First-principles data

r2SCAN meta-GGA predicts that LaNi4Zn (space group No. 187) has a net magnetization of 0.00 Bohr magnetons per atom. HSE06 hybrid DFT gives Zn2SeS (space group P-4m2) a net magnetization of 0.00 Bohr magnetons per atom. r2SCAN+rVV10 predicts that CsInGeTe4 (space group No. 5) has a net magnetization of 0.00 Bohr magnetons per atom. r2SCAN meta-GGA gives Ac3Te4 (space group I-43d) a net magnetization of 0.00 Bohr magnetons per atom. r2SCAN meta-GGA gives Li10Hf2MoN8 (space group No. 4) a net magnetization of 0.00 Bohr magnetons per atom. r2SCAN meta-GGA gives CaGaSiH (space group No. 156) a net magnetization of 0.00 Bohr magnetons per atom. r2SCAN meta-GGA gives LaCd2Si2 (space group No. 139) a net magnetization of 0.00 Bohr magnetons per atom. r2SCAN meta-GGA gives LiMg2Ga (space group I4/mmm) a net magnetization of 0.00 Bohr magnetons per atom. GGA-PBE predicts that MgAuSb (space group No. 194) has a net magnetization of 0.00 Bohr magnetons per atom. r2SCAN+rVV10 predicts that Cs3LaI4Br2 (space group No. 14) has a net magnetization of 0.00 Bohr magnetons per atom. GGA-PBEsol predicts that ScCoNiSi2 (space group No. 119) (remark: the magnetic order is undecided) has a net magnetization of 0.00 Bohr magnetons per atom. r2SCAN meta-GGA gives TaO2I (space group No. 63) a net magnetization of 0.00 Bohr magnetons per atom. GGA-PBEsol predicts that Ta2BeSi (space group No. 38) has a net magnetization of 0.00 Bohr magnetons per atom. r2SCAN meta-GGA predicts that RaBaBi (space group No. 139) has a net magnetization of 0.00 Bohr magnetons per atom. GGA-PBEsol predicts that LiMoAlSi (space group P4/nmm) has a net magnetization of 0.00 Bohr magnetons per atom. r2SCAN meta-GGA predicts that Th2InH4 (space group No. 140) has a net magnetization of 0.00 Bohr magnetons per atom. r2SCAN meta-GGA predicts that La3YSb2 (space group No. 115) (remark: the magnetic order is undecided) has a net magnetization of 0.04 Bohr magnetons per atom. r2SCAN+D4 gives I-AuBr a net magnetization of 0.00 Bohr magnetons per atom. r2SCAN meta-GGA predicts that Ni2PdAl2 (space group No. 139) has a net magnetization of 0.00 Bohr magnetons per atom. r2SCAN+rVV10 predicts that As2Te2S (space group No. 14) has a net magnetization of 0.00 Bohr magnetons per atom. r2SCANh predicts that Sr2GaNbO6 (space group I4/m) has a net magnetization of 0.00 Bohr magnetons per atom. r2SCAN+rVV10 gives Hg4ZrCl6 (space group No. 162) a net magnetization of 0.00 Bohr magnetons per atom. GGA-PBE gives NbPtSn (space group No. 216) a net magnetization of 0.30 Bohr magnetons per atom. GGA-PBEsol gives NaSnF3 (space group No. 161) a net magnetization of 0.00 Bohr magnetons per atom.